Computed values

r2SCAN gives ThOBr2 (space group P21/m, #11) a mean atomic volume of 27.5 Å³/atom.

r2SCAN predicts that Ti3Mo2Zn (space group P4/mmm) has a mean atomic volume of 15.7 Å³/atom.